First-principles data

Formula	Symmetry	System	Method	Result
V5W5Ge2C8	#160	ion: Cu, by: interstitial	the learned potential PET-MAD (on structures that it relaxed and DFT didn't)	Cu interstitial migration barrier (MLIP) 0.95 eV
Ti4C2N	#12	ion: Cu, by: interstitial	the learned potential PET-MAD (on structures that it relaxed and DFT didn't)	Cu interstitial migration barrier (MLIP) 1.30 eV; Em (Cu_i, 3D, MLIP) 5.65 eV